Calculated properties

DFT-r2SCAN gives Mo_C in silicon carbodiimide nitride (Si2CN4) in Aea2 a distance from the Mo atom to its nearest neighbour, N (charge +2) of 1.72 Å, a displacement of the Mo atom from the lattice site (charge +2) of 1.20 Å, a distance from the Mo atom to its nearest neighbour, N (charge +1) of 1.73 Å, a displacement of the Mo atom from the lattice site (charge +1) of 1.02 Å, a distance from the Mo atom to its nearest neighbour, N (charge 0) of 1.74 Å and a displacement of the Mo atom from the lattice site (charge 0) of 1.21 Å.